Calculations on the gas-phase dissociative ionization e⁻ + MoCl2(PMe3) → MoCl2⁺ + PMe3 + 2 e⁻ with B2GP-PLYP-D3(BJ)//ωB97X-D3(BJ) (remark: not checked against measurements) yield a thermodynamic threshold (T = 0 K) of 10.49 eV.
Calculations on the gas-phase dissociative ionization e⁻ + SnHEt3 → SnHEt2 + C2H5⁺ + 2 e⁻ with PBE0-D3(BJ)//ωB97X-D3(BJ) (remark: not checked against measurements) yield a thermodynamic threshold (T = 0 K) of 10.79 eV.
With ωB97M-V//ωB97X-D3(BJ), we obtain for the gas-phase dissociative ionization e⁻ + NiHF → NiH⁺ + F + 2 e⁻ (remark: not checked against measurements) a thermodynamic threshold (T = 0 K) of 12.86 eV.
With PBE0-D3(BJ)//ωB97X-D3(BJ), we obtain for the gas-phase dissociative ionization e⁻ + SiH2(NHtBu) → SiH(NHtBu)⁺ + H + 2 e⁻ (remark: not checked against measurements) a thermodynamic threshold (T = 0 K) of 9.97 eV.
With CCSD(T)//ωB97X-D3(BJ), we obtain for the Zn⁺ + Br + 2e⁻ channel of gas-phase ZnBr electron ionization (remark: not checked against measurements) a thermodynamic threshold (T = 0 K) of 10.99 eV.
Calculations on the gas-phase dissociative electron attachment e⁻ + TiCl3(NEt2) → TiCl3 + NEt2⁻ with B2GP-PLYP-D3(BJ)//ωB97X-D3(BJ) (remark: not checked against measurements) yield a thermodynamic threshold (T = 0 K) of 2.77 eV.
Calculations on e + CdBr → Cd+ + Br- + e (ion-pair production, gas phase) with PBE0-D3(BJ)//ωB97X-D3(BJ) (remark: not checked against measurements) yield a thermodynamic threshold (T = 0 K) of 7.11 eV.
Calculations on the gas-phase dissociative ionization e⁻ + WO(NMe2) → WO + NMe2⁺ + 2 e⁻ with B2GP-PLYP-D3(BJ)//ωB97X-D3(BJ) (remark: not checked against measurements; a ground state's spin is unsure; the ion is taken intact, though it has a lower isomer) yield a thermodynamic threshold (T = 0 K) of 12.40 eV.
Calculations on the gas-phase dissociative ionization e⁻ + Si(SiH3)3 → Si(SiH3)2 + SiH3⁺ + 2 e⁻ with ωB97M-V//ωB97X-D3(BJ) (remark: not checked against measurements) yield a thermodynamic threshold (T = 0 K) of 10.52 eV.
With r2SCAN-D4//ωB97X-D3(BJ), we obtain for F atom elimination from TeHF upon gas-phase electron capture to leave the TeH⁻ anion (remark: not checked against measurements) a thermodynamic threshold (T = 0 K) of 1.37 eV.
Calculations on the electron-induced heterolytic cleavage TaOCl2 → TaCl2⁺ + O⁻ in the gas phase with B2GP-PLYP-D3(BJ)//ωB97X-D3(BJ) (remark: not checked against measurements) yield a thermodynamic threshold (T = 0 K) of 14.60 eV.
With r2SCAN-D4//ωB97X-D3(BJ), we obtain for the gas-phase dissociative ionization e⁻ + Mo(PhEt) → Mo⁺ + PhEt + 2 e⁻ (PhEt: ethylbenzene) (remark: not checked against measurements) a thermodynamic threshold (T = 0 K) of 8.21 eV.
Calculations on the gas-phase dissociative ionization e⁻ + AsH2Ph → AsHPh + H⁺ + 2 e⁻ with ωB97M-V//ωB97X-D3(BJ) (remark: not checked against measurements) yield a thermodynamic threshold (T = 0 K) of 16.39 eV.
Calculations on dissociative ionization of gas-phase TeO2F by electron impact to give TeOF⁺ + O + 2e⁻ with PBE0-D3(BJ)//ωB97X-D3(BJ) (remark: not checked against measurements) yield a thermodynamic threshold (T = 0 K) of 11.99 eV.
With ωB97M-V//ωB97X-D3(BJ), we obtain for the gas-phase dissociative ionization e⁻ + iPrNH2 → CH3CH(CH2)NH2 + H⁺ + 2 e⁻ (parent molecule: isopropylamine) a thermodynamic threshold (T = 0 K) of 17.78 eV.
With PBE0-D3(BJ)//ωB97X-D3(BJ), we obtain for the CCl2 + O⁺ + 2e⁻ channel in the electron ionization of gas-phase COCl2 (remark: not checked against measurements) a thermodynamic threshold (T = 0 K) of 21.07 eV.